1. MnSiON (Pca21), (001) surface, ending in Si over MnN: r2SCAN work function 4.58 eV
2. CuPdTa3(101) surface (#107), outermost layer Cu, subsurface Ta and Ta: r2SCAN work function 4.37 eV
3. GeMnZr(100) surface (#62), outermost layer Zr, subsurface Mn: r2SCAN work function 2.95 eV
4. BaIrP(110) surface (#198), outermost layer Ba, subsurface BaIrP: r2SCAN work function 1.80 eV
5. Ba6Ge5N2(011) surface (#59), outermost layer Ge, subsurface N: r2SCAN work function 2.61 eV
6. C3Sn2Zr5(0001) surface (#166), outermost layer Zr, subsurface C: r2SCAN work function 4.51 eV
7. B4Ti3W(001) surface (#6), outermost layer Ti, subsurface B, B, Ti and W: r2SCAN work function 2.89 eV
8. Al2Fe7(10-10) surface (#164), outermost layer 3 Fe, subsurface Fe2Al: r2SCAN work function 3.90 eV
9. Al2Pt2Zn(10-10) surface (#164), outermost layer PtAl, subsurface PtAl: r2SCAN work function 4.68 eV
10. La2Sb(110) surface (#139), outermost layer LaSb, subsurface La: r2SCAN+rVV10 work function 3.35 eV
11. Hf2N3Y(0001) surface (#164), outermost layer half a layer of Y, subsurface N: r2SCAN work function 3.61 eV
12. Si3W5(101) surface (#140), outermost layer W, subsurface Si: r2SCAN work function 4.68 eV
13. C3Cr2Nb2(31-1) surface (#12), outermost layer Cr, subsurface Nb2C3: r2SCAN work function 4.10 eV
14. Heusler Co2MnGa (Fm-3m), (100) surface, ending in 2 Co over MnGa: r2SCAN work function 4.15 eV
15. Ru2VGa (Fm-3m), (100) surface, ending in half a plane of Ru over VGa: r2SCAN work function 3.71 eV
16. La2PdGa7 (P4mm), (001) surface, ending in La over Ga: r2SCAN work function 2.56 eV
17. AuGaZr(10-11) surface (#187), outermost layer Au, subsurface Zr: r2SCAN work function 4.16 eV
18. Pt4Si2Sr3(010) surface (#12), outermost layer Pt4Si2Sr3, subsurface Pt4Si2Sr3: r2SCAN work function 3.37 eV
19. MnPt8(100) surface (#139), outermost layer MnPt2, subsurface 3 Pt: r2SCAN work function 4.68 eV
20. Chevrel-phase CuMo3S4(100) surface (#2), outermost layer S, subsurface Cu: r2SCAN work function 5.17 eV
21. double perovskite Ba2LiO6Os(111) surface, outermost layer half a layer of Li, subsurface BaO3: r2SCAN work function 3.26 eV
22. GeMgNi(100) surface (#62), outermost layer Ni, subsurface Ge: r2SCAN work function 4.94 eV
23. BaAg2GaSn (Imm2), (112) surface, ending in half a plane of Ga over Ag: r2SCAN work function 3.69 eV
24. Ba4Mn3ScO12 (R-3m), (0001) surface, ending in 3 O over Ba and Mn: r2SCAN work function 4.64 eV
25. T′-La2O4Pd(101) surface (#139), outermost layer half a layer of PdO, subsurface O: r2SCAN work function 4.76 eV
26. Co4Ni3(001) surface (#71), outermost layer half a layer of Co, subsurface Ni, Co and Co: r2SCAN work function 4.55 eV
27. Ca2MnPt3 (R-3m), (10-11) surface, ending in Ca over MnPt2: r2SCAN work function 2.26 eV
28. Sc2Rh5GaB2 (P4/mbm), (100) surface, ending in Sc over Rh: r2SCAN work function 4.21 eV
29. Ir3Mg13(10-11) surface (#167), outermost layer 2 Mg, subsurface Mg: r2SCAN work function 3.70 eV
30. BaFe2Al9 (P6/mmm), (0001) surface, ending in BaFe2Al3 over 6 Al: r2SCAN work function 3.63 eV
31. MoP (I41md), (001) surface, ending in P over Mo: r2SCAN work function 5.37 eV
32. Sb3Y4(110) surface (#220), outermost layer Y, subsurface Sb: r2SCAN+rVV10 work function 3.27 eV